Compound & Case & Method & Remark & Result \\
\hline
tetragonal MgF₂(110)/cubic CdS(110) heterojunction & - & r²SCAN+rVV10 with HSE06 band edges & - & Ev(MgF₂) - Ev(CdS) -4.84 eV; Ec(MgF₂) - Ec(CdS) 2.69 eV \\
cubic GaP(110) on top of tetragonal AlInP₂(100) [zincblende (110)], lattice match 3 & - & r²SCAN+rVV10 & - & work of separation 1.25 J/m2; shortest interfacial contact distance 2.23 angstrom; interfacial dipole shift 0.09 eV \\
monolayer arsenene on Pt3Sn(111) & - & r²SCAN+rVV10 & - & ideal work of separation (unrelaxed) 1.480 J/m2; vertical distance between the monolayer and the surface 2.456 angstrom; contact work function 5.000 eV; vacuum level change (sheet-covered minus bare surface) -0.548 eV \\
crystalline Ti3Ir on amorphous ZrO2 with 7 O/nm² between them & - & r²SCAN with HSE06 band edges & a learned potential made the glass; doubtful & Schottky barrier Φp 4.063 eV \\
tetragonal CoPt(100)/tetragonal HfO₂(100) interface & - & r²SCAN+rVV10 with HSE06 band edges & this method failed a lab check: a barrier's change between two metals on one substrate & Schottky barrier Φn 2.41 eV; Schottky barrier Φp 3.89 eV \\
P63/mmc Zr(0001) on I-42d CuInSe2(101) & - & r²SCAN+rVV10 & - & shortest interfacial contact distance 2.61 angstrom; interface dipole potential step ΔV -0.76 eV \\
Hg₀.₁₈₇₅Cd₀.₈₁₂₅Se₀.₈₇₅Te₀.₁₂₅/AlₓGa₁₋ₓSb (x = 0.8125), strained to GaSb (110) & - & HSE06+SOC & this method failed a lab check: barrier for electrons & Ec(Al₀.₈₁₂₅Ga₀.₁₈₇₅Sb) - Ec(Hg₀.₁₈₇₅Cd₀.₈₁₂₅Se₀.₈₇₅Te₀.₁₂₅) 1.381 eV \\
orthorhombic W₂C(010)/trigonal SiO₂(101̄0) interface & - & r²SCAN+rVV10 with HSE06 band edges & this method failed a lab check: a barrier's change between two metals on one substrate & Schottky barrier Φn 2.76 eV; Schottky barrier Φp 5.10 eV \\
MgPt/a-HfO₂ interface & - & r²SCAN with HSE06 band edges & a learned potential made the glass; doubtful & Schottky barrier Φp 4.082 eV \\
Pb(111) on Pb-ended PbTiO3(100) (tetragonal perovskite structure) & - & r²SCAN+rVV10 & this method failed a lab check: a work of adhesion's change between two substrates & work of separation 0.43 J/m2; work of adhesion Wad (at most 2γ_metal) 0.43 J/m2; wetting angle 94 degrees \\
Os(0001)/BN(0001) (layered boron nitride type) & - & r²SCAN+rVV10 with HSE06 band edges & - & Schottky barrier Φn 3.63 eV \\
NaNbₓSb₁₋ₓO₃ (x = 0.25)/K₀.₅Na₀.₅Nb₀.₅Sb₀.₅O₃, strained to SrTiO₃ (001) & - & a dielectric-dependent hybrid+SOC & this method failed a lab check: barrier for electrons & Ec(K₀.₅Na₀.₅Nb₀.₅Sb₀.₅O₃) - Ec(NaNb₀.₂₅Sb₀.₇₅O₃) 0.746 eV \\
Mn₃Ni/a-ZrO₂ interface & - & DFT-r2SCAN & a learned potential made the glass; this method failed a lab check: effective work function on HfO₂ & effective work function (EWF) 4.281 eV \\
cubic SiGe(110)/tetragonal Ga₂AsP(100) [zincblende (110)] heterojunction & - & r²SCAN+rVV10 with dielectric-dependent hybrid r²SCAN band edges & not checked against measurements & Ev(SiGe) - Ev(Ga₂AsP) 0.53 eV; Ec(SiGe) - Ec(Ga₂AsP) -0.30 eV \\
Pnma YCuS2(100) on I-42d AgAlTe2(103) & - & r²SCAN+rVV10 with HSE06 band edges & - & Ev(YCuS₂) - Ev(AgAlTe₂) -0.90 eV; Ec(YCuS₂) - Ec(AgAlTe₂) -0.22 eV \\
(101)-oriented NiSi contact on (111)-oriented silicon, with indium substituted for silicon at the interface & 0.97×10¹⁴ per cm² & DFT-r2SCAN & an idealized interface; this method failed its lab check & segregation energy from bulk Si -1.49 eV; interfacial segregation energy relative to bulk NiSi -1.14 eV; ΔφBn, doped minus clean interface 0.06 eV \\